Calculated properties

CCHCHCHCCHC* + O* -> CCHCCHCHCC* + OH* on Ru (10-11) by rev-vdW-DF2 => d_TS(C-H), breaking bond 1.42 Å, H-O separation at the saddle point for the nascent bond 1.28 Å, TS imaginary mode frequency with a frozen slab (absolute value) 1589 cm^-1, net adsorbate charge at the transition state from Bader analysis -2.14 e, zero-point energy correction to the forward activation energy -0.15 eV